First-principles data

Within r2SCAN+U, Y4CoCr3O12 (No. 2) (at 600 K) is found to have a frequency below which phonons contribute 50% of κL in 100 nm grains of 90 cm-1 and a frequency below which phonons contribute 90% of κL in 100 nm grains of 287 cm-1.
Within DFT-r2SCAN, NiB (No. 62) is found to have a per cent change in a-axis length for a unit-cell volume change of 1 per cent of 0.39, a relative change in lattice constant b (%) for a volume expansion of 1% of 0.32 and an axial strain εc (%) at a volume strain of 1% of 0.29.